When the (001) Rb2HgGeSe4 surface in I-42m (6.9 Å film) is calculated with PET-OMat-S (machine-learned potential), the specific surface energy is 0.4 J/m2.
We ran LDA on a Cr_Nb center in 2H-niobium diselenide (1 in 8) and found that its average DOS within approximately ±0.4 eV of the Fermi level is 0.653 states/eV per atom, its near-EF spin polarization is -9.71 %, its net μ_spin per cell is 2.215 μB and its largest local magnetic moment (spin contribution) is 1.918 μB.
We ran PET-MAD-S 1.6 (machine-learned potential) on HfPtAl in P-62m and found that its formation enthalpy is -1.1 eV/atom.
We ran PET-OMat-S (machine-learned potential) on Co2NiPt2 in Amm2 and found that its bulk modulus B is 180 GPa.
We ran PET-OMat-S (machine-learned potential) on Ag2CuVTe4 in P-42m and found that its average volume per atom is 31 A^3/atom.
When a neutral V_H center (site 2 of 2) in Sc2H2ClBr3 in P3m1 (32-atom cell) is calculated with r2SCAN+D3(BJ), the net μ_spin per cell is 1 μB and the largest local magnetic moment (spin contribution) is 0.150 μB.
When the (010) surface of Ag2Te3 in Immm (4.3 Å film) is calculated with PBEsol+D3(BJ), the work function Φ is 4.2 eV.
When Hf substituting for Sc in CrB-type ScSi in Cmcm (1 in 14) is calculated with AM05, the average DOS within approximately ±0.4 eV of the Fermi level is 0.522 states/eV per atom.
We ran r2SCAN on a neutral Ti_Al center in titanium aluminide in I41/amd (36-atom cell) and found that its average DOS within approximately ±0.4 eV of the Fermi level is 0.681 states/eV per atom.
When CaYIr2Ga in Imm2 is calculated with PBEsol (remark: without LO-TO splitting), the highest phonon wavenumber at q = 0 (without LO–TO splitting) is 233 cm-1.
When the (110) surface of In3Te in Pnma (8.8 Å film) is calculated with PBEsol, the work function Φ is 3.9 eV.
We ran PBEsol+D3(BJ) on the (100) Mg4CuZn surface in I422 (16.4 Å film) (remark: doubtful: it includes the strain energy of another functional's geometry) and found that its specific surface energy is 1.4 J/m2.
We ran HSE06 on a Si_Ga center (next to 4 As) in In2GaAs2Sb in Pmm2 (1 in 4) and found that its calculated occupied-unoccupied gap is 0.000 eV.
When the (11-20) InAl2PSb2 surface in P3m1 (6.4 Å film) is calculated with HSE06, the calculated lowest direct bandgap is 0.826 eV.
We ran r2SCAN on the (010) surface of CdAs2 in P21/c (8.0 Å film) and found that its calculated band gap Eg is 0.4 eV. In the lab, bulk CdAs2 (I4122) shows a band gap of 1.0 eV (approximate value, crystalline).
We ran r2SCAN on a neutral V_In center in Ni4AgIn in F-43m (24-atom cell) (remark: not the ground state; doubtful) and found that its mean outward relaxation of the nearest neighbours around the defect is -0.033 Å and its maximum host-atom displacement is 0.218 Å.